DFT results

MS2 predicts that SrAlGeH (space group P3m1) has a hole mass (harmonic mean over directions) of 1.150 m_e.